First-principles data

crystal & case & theory & remark & result \\
\hline
HfO₂:Gd (Pca2₁, 12.5% cation-site substitution, 3.12% of O sites vacant for charge balance) & uniform switching with polar-spacer interchange, (001) film, ε_biax = -2%, one quasirandom Hf₂₈Gd₄O₆₂ cell & HSE06 on r²SCAN+rVV10 geometries & not checked against measurements; includes an atom's hop to another site & energy barrier to polarisation reversal, ΔEb 53.1 meV per formula unit \\
wurtzite AlN with Zn on 16.7% of the cation sites and Hf on 16.7% of the cation sites & (0001) film at +3% biaxial strain, one quasi-random Al32Zn8Hf8N48 cell, uniform polarization reversal through the layered hexagonal structure & DFT-LDA & not checked against measurements & energy barrier to polarisation reversal, ΔEb 120.3 meV per formula unit; total energy change on polarization reversal with the dopant configuration frozen -6.8 meV per formula unit; Ps along c (ΔP/2) 101.3 μC cm⁻² \\
Al/P co-substituted Pca2₁ Hf₀.₅Zr₀.₅O₂ (Al on 3.12% of cation sites, P on 3.12% of cation sites) & zero external stress, single Hf₁₅Zr₁₅AlPO₆₄ SQS cell, lowest-lying free (unconstrained) switching path found, 32-f.u. cell & r²SCAN+rVV10 & not checked against measurements; the saddle is unconfirmed & energy barrier to polarisation reversal, ΔEb 6.1 meV per formula unit \\
wurtzite GaN with Lu on 33.3% of the cation sites & (0001) film at -3% biaxial strain, one quasi-random Ga32Lu16N48 cell, uniform polarization reversal through the layered hexagonal structure & r²SCAN+rVV10 & not checked against measurements & energy barrier to polarisation reversal, ΔEb 483.5 meV per formula unit; total energy change on polarization reversal with the dopant configuration frozen 2.8 meV per formula unit; Ps along c (ΔP/2) 126.3 μC cm⁻² \\
polar orthorhombic Hf₀.₅Zr₀.₅O₂ (space group Pca2₁) & uniform switching with polar-spacer interchange, (101) film, ε_biax = 0%, one quasirandom Hf₁₆Zr₁₆O₆₄ cell & r²SCAN+rVV10 & not checked against measurements; another path to the same state is lower & energy barrier to polarisation reversal, ΔEb 76.2 meV per formula unit \\
polar orthorhombic (Pca21) ZrO₂ with N on 3.12% of the anion sites and F on 3.12% of the anion sites & mechanically free Zr₃₂O₆₀N₂F₂ cell, single-domain switching by way of Pbcm, oxygen traversing the cation layers & HSE06 on r²SCAN+rVV10 geometries & not checked against measurements & energy barrier to polarisation reversal, ΔEb 161.3 meV per formula unit \\
HfO₂:In (Pca2₁, 6.25% cation-site substitution, 1.56% of O sites vacant for charge balance) & film orientation (111), biaxial strain 0%, one Hf₃₀In₂O₆₃ SQS, switching path: uniform, via tetragonal & r²SCAN+rVV10 & not checked against measurements & energy barrier to polarisation reversal, ΔEb 65.6 meV per formula unit; total energy change on polarization reversal with the dopant configuration frozen -1.7 meV per formula unit; Ps along c (ΔP/2) 50.1 μC cm⁻²; out-of-plane spontaneous polarisation 29.2 μC cm⁻² \\
Ba/Mo co-substituted Pca2₁ HfO₂ (Ba on 6.25% of cation sites, Mo on 6.25% of cation sites) & zero external stress, single Hf₂₈Ba₂Mo₂O₆₄ SQS cell, lowest-lying free (unconstrained) switching path found, 32-f.u. cell & DFT-LDA & not checked against measurements; the saddle is unconfirmed & energy barrier to polarisation reversal, ΔEb 12.0 meV per formula unit \\
Zn-Zr co-doped wurtzite AlN with 8.33% Zn and 8.33% Zr on the cation sites & (0001) layer under equibiaxial strain of +3%, one Al₄₀Zn₄Zr₄N₄₈ special quasi-random cell, domain-wall-free polarity inversion through the h-BN-like layered structure & DFT (PBEsol) & not checked against measurements & energy barrier to polarisation reversal, ΔEb 142.5 meV per formula unit; total energy change on polarization reversal with the dopant configuration frozen -2.5 meV per formula unit; Ps along c (ΔP/2) 107.6 μC cm⁻² \\
wurtzite GaN with Be on 16.7% of the cation sites and Si on 16.7% of the cation sites & stress-free, one quasi-random Ga32Be8Si8N48 cell, uniform polarization reversal through the layered hexagonal structure & DFT (PBEsol) & not checked against measurements & energy barrier to polarisation reversal, ΔEb 459.9 meV per formula unit; total energy change on polarization reversal with the dopant configuration frozen 1.3 meV per formula unit; Ps along c (ΔP/2) 142.1 μC cm⁻² \\
Sr-Sn co-doped wurtzite AlN with 8.33% Sr and 8.33% Sn on the cation sites & stress-free, one Al₄₀Sr₄Sn₄N₄₈ SQS, homogeneous ferroelectric reversal along the path through the layered-hexagonal nonpolar reference & r2SCAN meta-GGA & not checked against measurements & energy barrier to polarisation reversal, ΔEb 317.3 meV per formula unit; total energy change on polarization reversal with the dopant configuration frozen 12.1 meV per formula unit; Ps along c (ΔP/2) 126.3 μC cm⁻² \\
polar orthorhombic (Pca21) Hf0.5Zr0.5O2 with Ba on 3.12% of the cation sites and compensating vacancies on 1.56% of the O sites & (001) film at +3% biaxial strain, one quasi-random Zr16Hf15BaO63 cell, uniform polarization reversal with oxygen crossing the cation planes, through Pbcm & DFT-LDA & not checked against measurements & energy barrier to polarisation reversal, ΔEb 139.1 meV per formula unit; total energy change on polarization reversal with the dopant configuration frozen 0.8 meV per formula unit; Ps along c (ΔP/2) 67.7 μC cm⁻² \\